{"formula": "CaSr8Ba6", "sg": "R-3, #148", "xc": "r2SCAN", "elastic stiffness constant C11 [GPa]": 18.4, "elastic stiffness constant C12 [GPa]": 6.7, "elastic stiffness constant C13 [GPa]": 4.9, "elastic stiffness constant C33 [GPa]": 20.6, "elastic stiffness constant C44 [GPa]": 4.7, "elastic stiffness constant C14 [GPa]": 2.6}
{"formula": "Pd25Ge9", "sg": "P-3", "xc": "r2SCAN", "elastic stiffness constant C11 [GPa]": 216, "elastic stiffness constant C12 [GPa]": 140, "elastic stiffness constant C13 [GPa]": 149, "elastic stiffness constant C33 [GPa]": 223, "elastic stiffness constant C44 [GPa]": 37.6, "elastic stiffness constant C14 [GPa]": 3.3}